Calculated properties

## C19H11Br2NO [P-1, No. 2]
r2SCAN+rVV10 results
hole mass (at 14° from the normal to the ac plane): 2.8 m_e
hole mass (at 18° from [111]): 5.1 m_e
hole mass (at 14° from [10−1]): 20 m_e

## alpha-salt of tartar
r²SCAN results
hole mass (in the ab plane): 2.6 m_e
hole mass (along c): 27 m_e